DFT results

crystal, symmetry, functional, theoretical band gap E_g [eV]
Y₂ZnGeO₆, No. 148, HSE06, 5.6
Ca₃SbCl₃, No. 221, PBEsol, 1.7